Within PET-MAD, in a cluster expansion on structures that the potential relaxed and DFT didn't, ZnAl2Te4 (zinc aluminum telluride) (space group I-4) (pair: Al Zn) is found to have an order–disorder transition temperature from an MLIP-based cluster expansion of 605 K, a complete disordering temperature (MLIP-based cluster expansion) of 749 K, an anti-site defect concentration at T = 1000 K (MLIP-trained CE) of 61.4 % and a chemical ordering energy from a cluster expansion fitted to a machine-learning potential of 21 meV atom⁻¹.
Within PET-MAD, in a cluster expansion on structures that the potential relaxed and DFT didn't, Al2Be10C5N2 (space group R3m) (pair: C N) (remark: or higher) is found to have an order–disorder transition temperature from an MLIP-based cluster expansion of 4000 K and a complete disordering temperature (MLIP-based cluster expansion) of 4000 K.